We ran HISS on Al4 Ge1 Ir5 (space group P4/mmm) (+2% axial strain along [110] at fixed cross-section) and found that its elastic strain energy is 6.903 meV per atom and its axial stress under uniaxial loading (tensile positive) is 7.983 GPa.
We ran PET-OMat-S (machine-learned potential) on beta-cristobalite SiO₂ (space group I4̄2d) (applied [110]–[001] shear of +1.2%) and found that its elastic strain energy is 0.266 meV per atom and its stress in shear is 0.411 GPa.
We ran PET-OMat-S (machine-learned potential) on ordered Hf₀.₅Zr₀.₅Mn₂ (space group F4̄3m) (-1% [110] uniaxial strain) and found that its elastic strain energy is 0.395 meV per atom and its axial stress under uniaxial loading (tensile positive) is -0.848 GPa.
When Cd2 Ga1 Li1 S4 (space group I4̄2m) (-3% isotropic strain within the (001) plane) is calculated with PET-OMat-S (machine-learned potential), the elastic strain energy is 6.805 meV per atom and the average in-plane stress (tensile positive) is -1.604 GPa.